Formula  Case  Method  Remark  out-of-plane potential difference (top minus bottom, in vacuum) [mV]
bilayer of GaSe-type GaInSe2 (Se-In-Ga-Se from the bottom) on SnSe2 in AbC BaaB stacking  stacking listed bottom to top, anions in uppercase, layers strained to a common in-plane lattice constant  HSE06-D3(BJ) on r2SCAN+rVV10 geometries  not checked against measurements  283.8